hcp Pb (P63/mmc) / TASK (remark: not checked against measurements; the lattice has imaginary phonons at 295 K in one or more functionals) / spin-summed Fermi surface area: 35.2 Å⁻² / ⟨v_F⟩: 14.5 ×10⁵ m/s / electronic density of states at the Fermi energy, N(E_F): 0.493 states/(eV atom)
aqueous [Cu(OH)(H2O)5]⁺, octahedral, doublet / B3LYP-D4/C-PCM with no outer waters / bond distance d(O–H) for the H with the most positive atomic charge: 0.972 Å / vibrational zero-point energy: 347.7 kJ/mol / copper coordination number (CN): 6
InGaZnO₄ (No. 10), vacancy-nitrogen pair (V_In–N_O), Ga and Zn ordered in rows, charge 0, spin 1, on the In site with 6 O at a mean 2.19 Å and the O site with 1 Ga and 3 In at a mean 2.15 Å, about C1 symmetry, nucleus: In with 5 O at 2.09 to 2.26 Å and 1 N at 2.45 Å, 2.45 Å from the atom with the most spin / DD-PBE0 on HSE06 geometries / ¹¹⁵In nuclear quadrupole coupling constant: 216 MHz / spin density integrated over the atom's Voronoi cell: 0.034 electrons
Mo (No. 229), vacancy-mediated chromium diffusion on the molybdenum sublattice, path: the lowest for long-range travel / r²SCAN / E_m: 1.35 eV